amorphous organosilicate dielectric (SiCOH) averaging 0.67 methyl groups per silicon atom (simulated as Si27C18O45H54), reaction Si-O + HF → Si-F + H-O of one molecule with one Si-O bond, local geometry of one 1.64 Å bond selected for low product-state energy: target Si linked to 3 O and 1 C, outgoing O to 2 Si with a bridging angle of 134°
functional: PBE0-D3(BJ) on r2SCAN+rVV10 geometries
remark: not checked against measurements; the glass is a bond-switching model
energy of the molecular precursor state relative to the gas-phase molecule plus the empty glass: -0.32 eV

TS geometry for migration of atomic nitrogen into Ru(0001), 10.5 nitrogen adatoms per square nanometer (6 per cell), all left on the surface but the most weakly bound, which is between its best surface site and its best buried site no deeper than 2.15 Å
functional: rev-vdW-DF2
largest N-induced displacement of a host atom (all N atoms in the cell combined): 1.24 Å
E_strain of the host lattice (whole cell, due to all N atoms): 3.54 eV

CH4 on bare h-La2O3(0001), not dissociated, surface concentration 0.83E14 cm-2
functional: r2SCAN+rVV10
adsorption energy (negative if bound): -0.21 eV

the reaction CH3NH* → CH3N* + H* on Al/Sc-terminated Al3Sc(111)
functional: harmonic transition-state theory on r2SCAN+rVV10//rev-vdW-DF2
remark: the same calculation in rev-vdW-DF2 missed its lab check on barriers
log10 k_fwd (s⁻¹) at 200 °C: 5.6
log10 k_fwd (s⁻¹) at 300 °C: 6.9
log10 k_fwd (s⁻¹) at 400 °C: 7.9
log10 of the reverse rate constant in s⁻¹ at 300 °C, per site at unit coverages: -0.7

InN(0001)-2x2 (N adatoms, otherwise H-covered), reaction NH2* + H* → NH3(g) (recombinative desorption) at an adatom and the nearest rest atom (N-H and In-NH2), slab model with a 1.30 nm² lateral cell
functional: transition-state theory on r2SCAN+rVV10
remark: this method missed its lab check on barriers; the products lie above the transition state
log10 of the rate constant in s⁻¹ at 400 °C: -0.5
log10 of the rate constant in s⁻¹ at 550 °C: 1.9
log10 of the rate constant in s⁻¹ at 700 °C: 3.7

Mn at the Σ7 (321) symmetric tilt boundary with a [-111] tilt axis in fcc rhodium, sitting substitutionally on Rh positions, solute excess counted as 1.23 solute atoms per nm²
functional: LDA + Landauer transport
remark: the same calculation in r2SCAN missed its lab check on pure metals' clean boundaries; what a magnetic solute adds depends strongly on the functional; may not be converged
specific resistance of the spin-up channel: 1.04 fΩ m²
spin-down areal resistance: 1.09 fΩ m²

LiPdIn2 (Fm-3m)
functional: TASK
remark: not checked against measurements
Sharvin conductance per unit area through the (001) plane: 0.631 ×10¹⁵ S/m²
Sharvin conductance per unit area through the (110) plane: 0.642 ×10¹⁵ S/m²
Sharvin conductance per unit area through the (111) plane: 0.667 ×10¹⁵ S/m²
average Sharvin conductance per unit area over all plane orientations: 0.648 ×10¹⁵ S/m²

hydroxylated (-111) surface of monoclinic HfO2 with 2.3 terminal and 2.3 bridging OH groups per nm², C atom (bonded to 3 H and C; one of 2 alike) of intact adsorbed iPrOH, surface coverage 0.76 nm⁻²
functional: r2SCAN on r2SCAN+rVV10 geometries
C Bader charge (ground state): 0.03 e
Bader charge on core-ionised C, counting the hole's positive charge: -1.11 e
screening electrons gained by the adsorbate with the core hole (Bader count, which overstates charge transfer): 0.09

the product complex of the gas-phase reaction HfCpCl3 + SiH(OSiH3)3 → HfHCl3 + Si(OSiH3)3(cyclo[CHCHCHCHCH]), singlet; second reactant: a molecular model of a hydride; surface modeled: silica
functional: ωB97M-V//ωB97X-D3(BJ)
remark: not checked against measurements
enthalpy relative to the separated reactants at 298 K: 97.2 kJ mol⁻¹

amorphous In-Ga-Zn oxide (In:Ga:Zn = 2:1:2), O atom (bonded to 3 Zn; 2.78 Å from the defect) at interstitial H (charge -1; as a hydroxyl; nearest metals In at 2.6 Å, In at 2.6 Å, Zn at 2.7 Å, Zn at 2.8 Å and Zn at 3.0 Å)
functional: r2SCAN
remark: such values missed their lab check; a learned potential made the glass; it may ionize in a larger cell; metals trap two of the electrons, and in HSE06 such forms are almost never as stable as charge +1; includes a lasting rearrangement of the glass
C_Q (e²qQ/h) of ¹⁷O: 3.11 MHz
η (EFG): 0.35

first transition state in the aqueous cleavage of the Si-H bond of Si(OSiH3)(SiH3)(OH)-H (a cluster model of silicon with oxygen) by OH⁻, 3 further explicit waters, etchant at 1 mol/L, associative path; at this point: Si-O forms and 2 H transfers
functional: B3LYP-D4/C-PCM
silicon–hydrogen separation along the bond to the leaving group: 1.482 Å
magnitude of the unstable-mode frequency: 583 1/cm
incipient Si–O bond length: 2.958 Å
entering group–reaction centre–leaving group angle: 73 °

gaseous TiH⁺, cation of: titanium monohydride
functional: ωB97M-V//ωB97X-D3(BJ)
spin multiplicity of the ground state: 3